Ta2CrRe [Fm-3m] by r2SCAN meta-GGA -> shear modulus of elasticity 100 GPa, Young's modulus E 264 GPa
A15 Nb3Te, (1 1 0) slab by r2SCAN meta-GGA (remark: on (110), next to Nb) -> DFT-r2SCAN reaction barrier for CH4 dissociation from the adsorbed molecular precursor 0.66 eV, dissociative adsorption barrier of gas-phase CH4 (r2SCAN) 0.429 eV, r2SCAN dissociative adsorption energy of CH4 (adjacent fragments) -0.70 eV, CH4 dissociation TS energy (r2SCAN) 0.43 eV
cubic ordered Ba0.125Ca0.875F2 [Fm-3m] by PBE0 -> volumetric mass density 3.48 g/cc, energy above the lowest-energy combination of other phases 30 meV per atom
monoclinic Al18Ni9CoMn8 [C2/m] by r2SCAN meta-GGA -> highest magnetic moment on any atom 2.94 μB, spontaneous magnetization 0.56 T, unsigned degree of spin polarisation at E_F 3 %
double perovskite WCoBa2O6 by r2SCAN+U -> bulk modulus 141 GPa
cubic Al3Si [Pm-3m], (1 1 1) slab by RPBE -> Cl adsorption energy (RPBE) -1.096 eV
hexagonal Al3OsEr2 [P63/mmc] by r2SCAN meta-GGA -> average volume per atom 18.6 Å³ per atom
Y4CuTe3 [Cmmm] by r2SCAN+rVV10 -> heat of formation -1.21 eV per atom
rhombohedral SnTi16Zn15O48 [R3] by r2SCANh -> heat of formation -2.64 eV per atom
cubic WN2 [Fd-3m], (1 0 0) slab by r2SCAN meta-GGA (remark: may be polar) -> E_surf 2.16 J/m^2
Mg4Cd11BeTe16 [I-42m] by HSEsol -> net spin moment 0.00 μB/atom
tetragonal Al2CuV [P4/mmm] by r2SCAN meta-GGA (remark: the magnetic order is undecided) -> net spin moment 0.00 μB/atom